Relaxed structures from a DFT study of the reaction Ga(C2H5)2* → GaC2H5* + H* + C2H4(g) (β-hydride elimination; the group's β H atom goes to a surface As atom that is two bonds from its site) at a threefold atom at the trench's edge and the dimer atom that it bears (Ga-H and As-Ga(C2H5)2) on otherwise clean GaAs(001)-β2(2×4)

They can include metastable forms and reference structures, such as a clean host or a free molecule. Learned potentials proposed many of the starting structures, and made any amorphous part.

A slab (As56C4Ga45H35), relaxed in r2SCAN+rVV10 with the first 56 atoms held:
140
Lattice="15.9741 0 0 0 15.9741 0 0 0 27.5" pbc="T T F"
H 0.833 0 6
H 3.16 0 6
H 7.154 0 6
H 8.82 0 6
H 11.147 0 6
H 15.141 0 6
H 3.16 3.994 6
H 4.827 3.994 6
H 7.154 3.994 6
H 11.147 3.994 6
H 12.814 3.994 6
H 15.141 3.994 6
H 0.833 7.987 6
H 3.16 7.987 6
H 7.154 7.987 6
H 8.82 7.987 6
H 11.147 7.987 6
H 15.141 7.987 6
H 3.16 11.981 6
H 4.827 11.981 6
H 7.154 11.981 6
H 11.147 11.981 6
H 12.814 11.981 6
H 15.141 11.981 6
As 1.997 0 6.994
As 5.99 0 6.994
As 9.984 0 6.994
As 13.977 0 6.994
As 1.997 3.994 6.994
As 5.99 3.994 6.994
As 9.984 3.994 6.994
As 13.977 3.994 6.994
As 1.997 7.987 6.994
As 5.99 7.987 6.994
As 9.984 7.987 6.994
As 13.977 7.987 6.994
As 1.997 11.981 6.994
As 5.99 11.981 6.994
As 9.984 11.981 6.994
As 13.977 11.981 6.994
Ga 1.997 1.997 8.406
Ga 5.99 1.997 8.406
Ga 9.984 1.997 8.406
Ga 13.977 1.997 8.406
Ga 1.997 5.99 8.406
Ga 5.99 5.99 8.406
Ga 9.984 5.99 8.406
Ga 13.977 5.99 8.406
Ga 1.997 9.984 8.406
Ga 5.99 9.984 8.406
Ga 9.984 9.984 8.406
Ga 13.977 9.984 8.406
Ga 1.997 13.977 8.406
Ga 5.99 13.977 8.406
Ga 9.984 13.977 8.406
Ga 13.977 13.977 8.406
As 4.013 2.006 9.808
As 11.973 1.965 9.759
As 0.047 2.076 9.759
As 8.003 2.085 9.809
As 8.002 5.904 9.803
As 4.014 5.979 9.811
As 4.013 10 9.806
As 8.007 10.041 9.813
As 11.973 9.951 9.757
As 0.047 10.064 9.758
As 8.004 13.893 9.808
As 4.016 13.97 9.812
As 12.047 5.991 9.912
As 15.955 5.952 9.897
As 15.957 13.942 9.897
As 12.048 13.978 9.903
Ga 8.058 0.003 11.067
Ga 4.069 7.993 11.148
Ga 8.087 7.96 11.095
Ga 4.079 0.003 11.162
Ga 12.336 0.073 11.224
Ga 15.783 0.107 11.162
Ga 12.298 8.074 11.246
Ga 15.766 8.093 11.156
Ga 12.162 3.877 11.292
Ga 15.901 3.92 11.349
Ga 4.094 3.989 11.284
Ga 12.209 11.876 11.263
Ga 15.914 11.911 11.345
Ga 4.1 11.983 11.286
Ga 8.057 11.967 11.341
Ga 8.072 4.005 11.359
As 10.146 7.941 12.447
As 1.94 8.007 12.441
As 10.152 15.966 12.413
As 1.951 0.017 12.454
As 6.092 0.004 12.468
As 6.083 7.997 12.45
As 14.076 0.734 12.817
As 14.026 3.271 12.814
As 2.082 3.986 12.76
As 6.061 3.978 12.832
As 10.073 4.001 12.767
As 14.07 8.724 12.816
As 14.036 11.261 12.812
As 2.087 11.986 12.758
As 6.067 11.983 12.841
As 10.091 11.972 12.769
Ga 2.686 1.854 13.827
Ga 9.506 1.856 13.786
Ga 2.636 6.143 13.79
Ga 2.665 9.847 13.811
Ga 9.511 9.824 13.791
Ga 2.673 14.132 13.802
Ga 9.474 14.118 13.796
Ga 5.976 6.176 14.04
Ga 6.088 1.791 14.114
Ga 10.12 6.122 14.086
Ga 6.055 9.784 14.09
Ga 6.082 14.182 14.101
H 11.362 6.109 15.02
As 8.042 6.767 15.291
As 4.14 1.246 15.617
As 8.057 1.251 15.592
As 4.089 6.74 15.587
As 4.117 9.246 15.602
As 8.026 9.253 15.59
As 4.129 14.712 15.6
As 8.039 14.716 15.605
H 5.974 4.354 16.497
H 10.849 7.645 16.949
C 6.079 4.132 17.564
H 6.81 3.326 17.653
Ga 8.1 6.254 17.685
H 5.117 3.739 17.901
C 10.624 7.824 18.002
H 10.113 8.786 18.067
H 5.689 6.122 18.325
C 6.487 5.371 18.363
H 11.578 7.92 18.527
H 10.338 5.755 18.585
C 9.778 6.7 18.594
H 6.637 5.124 19.417
H 9.538 6.89 19.644

A slab (As56C2Ga45H31), relaxed in r2SCAN+rVV10 with the first 56 atoms held:
134
Lattice="15.9741 0 0 0 15.9741 0 0 0 27.5" pbc="T T F"
H 0.833 0 6
H 3.16 0 6
H 7.154 0 6
H 8.82 0 6
H 11.147 0 6
H 15.141 0 6
H 3.16 3.994 6
H 4.827 3.994 6
H 7.154 3.994 6
H 11.147 3.994 6
H 12.814 3.994 6
H 15.141 3.994 6
H 0.833 7.987 6
H 3.16 7.987 6
H 7.154 7.987 6
H 8.82 7.987 6
H 11.147 7.987 6
H 15.141 7.987 6
H 3.16 11.981 6
H 4.827 11.981 6
H 7.154 11.981 6
H 11.147 11.981 6
H 12.814 11.981 6
H 15.141 11.981 6
As 1.997 0 6.994
As 5.99 0 6.994
As 9.984 0 6.994
As 13.977 0 6.994
As 1.997 3.994 6.994
As 5.99 3.994 6.994
As 9.984 3.994 6.994
As 13.977 3.994 6.994
As 1.997 7.987 6.994
As 5.99 7.987 6.994
As 9.984 7.987 6.994
As 13.977 7.987 6.994
As 1.997 11.981 6.994
As 5.99 11.981 6.994
As 9.984 11.981 6.994
As 13.977 11.981 6.994
Ga 1.997 1.997 8.406
Ga 5.99 1.997 8.406
Ga 9.984 1.997 8.406
Ga 13.977 1.997 8.406
Ga 1.997 5.99 8.406
Ga 5.99 5.99 8.406
Ga 9.984 5.99 8.406
Ga 13.977 5.99 8.406
Ga 1.997 9.984 8.406
Ga 5.99 9.984 8.406
Ga 9.984 9.984 8.406
Ga 13.977 9.984 8.406
Ga 1.997 13.977 8.406
Ga 5.99 13.977 8.406
Ga 9.984 13.977 8.406
Ga 13.977 13.977 8.406
As 4.004 2.008 9.792
As 11.972 1.965 9.766
As 0.053 2.102 9.769
As 8.016 2.053 9.784
As 8.003 5.911 9.808
As 4.008 5.988 9.816
As 11.965 9.925 9.778
As 0.06 10.024 9.784
As 4.006 10.032 9.779
As 8.01 10.038 9.811
As 8.007 13.886 9.8
As 4.013 13.997 9.794
As 12.045 5.989 9.924
As 15.969 5.956 9.924
As 12.046 13.97 9.907
As 15.95 13.953 9.882
Ga 4.021 8.04 11.113
Ga 8.075 7.968 11.113
Ga 8.067 15.961 11.065
Ga 4.07 0.017 11.154
Ga 12.336 0.069 11.228
Ga 15.783 0.119 11.151
Ga 4.083 12.017 11.244
Ga 12.191 3.88 11.302
Ga 4.053 3.97 11.28
Ga 8.117 3.966 11.297
Ga 12.294 8.051 11.293
Ga 15.838 8.067 11.25
Ga 12.197 11.862 11.271
Ga 15.887 11.919 11.305
Ga 8.061 11.966 11.329
Ga 15.954 3.935 11.402
As 1.945 0.047 12.443
As 6.028 8.068 12.415
As 10.152 15.945 12.421
As 6.091 15.957 12.446
As 10.1 7.898 12.53
As 2.062 7.943 12.613
As 6.107 3.871 12.691
As 2.051 12.053 12.675
As 14.082 0.729 12.817
As 14.044 3.266 12.832
As 10.062 3.972 12.781
As 14.08 8.729 12.85
As 14.038 11.269 12.81
As 10.072 11.943 12.789
As 6.048 12.018 12.786
As 2.138 4.07 12.885
Ga 5.805 6.068 13.73
Ga 9.491 1.828 13.798
Ga 2.697 1.884 13.8
Ga 9.411 9.808 13.812
Ga 2.611 9.973 13.778
Ga 9.458 14.098 13.801
Ga 2.654 14.157 13.774
Ga 3.247 6.155 13.9
Ga 6.096 1.761 14.086
Ga 9.92 6.046 14.147
Ga 5.981 9.872 14.067
Ga 6.072 14.176 14.085
H 10.95 6.082 15.307
As 7.736 6.82 15.381
As 4.141 1.223 15.581
As 8.039 1.237 15.6
As 7.865 9.289 15.587
As 4.118 14.693 15.575
As 8.016 14.7 15.604
As 4.05 9.949 15.678
As 3.677 7.58 16.18
Ga 5.685 6.199 16.463
H 5.757 3.686 16.643
H 3.297 4.255 16.979
C 5.438 4.46 17.348
H 3.066 7.757 17.564
C 4.003 4.238 17.815
H 6.143 4.429 18.183
H 3.897 3.265 18.299
H 3.686 5 18.53
